Computed values

Crystal, Symmetry, Case, Functional, Remark, Result
one Na atom on free-standing monolayer 1H-MoS2 with Re in place of one Mo, -, "where it lands, in a periodic sheet of 81 atoms", r²SCAN+rVV10, -, "HOMO level, with the atom-side vacuum level as zero -3.89 eV; LUMO energy relative to the vacuum level on the atom's side -3.59 eV"
amorphous-phase InGaZnO4, -, "Zn atom (neighbours O at 1.92, 1.98, 1.99 and 2.03 Å; H at 1.71 Å; nearest metal Zn at 2.92 Å; 1.71 Å from the defect) at interstitial H (charge 0; as H on metal; nearest metals Zn at 1.7 Å, In at 2.2 Å, Ga at 2.7 Å, Ga at 3.1 Å and Ga at 3.2 Å)", LAK on r²SCAN geometries, a learned potential made the glass; the structure isn't a minimum in HSE06; the isotropic part lacks core polarization; this form is never the stable one in HSE06, zinc-67 isotropic hyperfine constant -68.3 MHz; principal value of A(⁶⁷Zn) with the smallest magnitude -43.2 MHz; ⁶⁷Zn hyperfine coupling A_yy (intermediate-magnitude principal value) -73.5 MHz; largest-magnitude principal component of the zinc-67 hyperfine interaction -88.1 MHz
γ-TiAl, P4/mmm, -, r2SCAN, not checked against measurements, total EPC strength λ 0.379; a-axis transport EPC constant 0.368; transport EPC constant λ_tr (c axis) 0.624; ω_log 22.8 meV
wurtzite Ga0.75Sc0.25N doped with 16.7% Gd on the cation sites, -, "stress-free, one quasi-random Ga28Sc12Gd8N48 cell, uniform polarization reversal through the layered hexagonal structure", LDA, the same calculation in r2SCAN+rVV10 missed its lab check; real films switch at far lower fields, "intrinsic coercive field from max. dE/dP along the path, forward switching 15.7 MV/cm; E_c,int from the path's maximum slope, backward direction 17.1 MV/cm"